Simulation summary

| compound | symmetry | case | observed | theory | remark | result |
|---|---|---|---|---|---|---|
| La4RuMn3 | Pmm2 | - | - | GGA-PBEsol | - | net magnetic moment μ 0.36 μB/atom |
| Sn3PtS7Te | R3m | +3% uniaxial strain along [0001], other dimensions held | - | vdW-DF-C09 | doubtful | conduction-band effective mass 0.69 m0 |
| Rb2VBr5 | I4mm | -2.4% uniaxial strain along [001] | - | LDA | - | spin polarization near the Fermi level 100 %; maximum atom-resolved spin moment 1.687 Bohr magnetons |
| Hf2Si (dihafnium silicide) | P-62m | - | Hf2Si (I4/mcm): formation enthalpy = -0.65 eV/atom (298 K) | HSE | - | heat of formation -0.73 eV atom⁻¹ |